DFT results

formula & space group & experiment & method & remark & result \\
\hline
(110)-oriented Ba4Bi2O surface & I4mm, no. 107 & - & the study of adsorption in HSE06+D4 (starting from r2SCAN+rVV10's structures) & at this coverage & ΔE_ads of H (HSE06-D4) 0.41 eV \\
α-Nb2C & Pnma, no. 62 & Nb2C (hexagonal): density = 7.8 g/cm³ (298 K); Nb2C (hexagonal, P63/mmc): cohesive energy = 8.1 eV per atom (atomization energy from thermochemical data at 298 K) & r2SCAN & - & crystal density 7.78 g/cm3; E_hull (compound itself excluded from the hull) -65 meV per atom; cohesive energy 7.40 eV/atom; density of states at the Fermi energy 0.20 per eV per atom \\
Ho2O2Se & P-3m1, no. 164 & - & r2SCAN+rVV10 & 4f moments left out & net magnetization 0.00 μ_B/atom \\
Bi2SnTe4 & R-3m & - & r2SCAN+rVV10 & - & V/N 34.0 Å3/atom \\
Zr2Ru5Si3 & R-3m & - & PBEsol & - & crystal density 9.11 g/cm3; E_hull (compound itself excluded from the hull) 25 meV per atom; density of states at the Fermi energy 0.02 per eV per atom \\
LaMnSbO6 & P312, no. 149 & - & HSE06 & - & V/N 13.1 Å3/atom \\
rutile-type TaO2 & - & - & r2SCAN & - & elongation of the equilibrium crystal shape 1; flatness of the equilibrium crystal shape 1.13; Wulff area ratio A_{hkl}/A_total for the dominant form 20 %; area-averaged γ of the equilibrium crystal shape (ECS) 1.30 J/m2; formation energy of a 5 nm nanoparticle -2.689 eV/atom; degree of sphericity of the equilibrium crystal habit 0.97 \\
Ag2ZnSnTeS3 & Cm, no. 8 & - & derived from HSE06, and from the study of doping limits (r2SCAN+rVV10, against HSE06's band edges) & - & separation of the n-type and p-type Fermi-level pinning energies 0.85 eV \\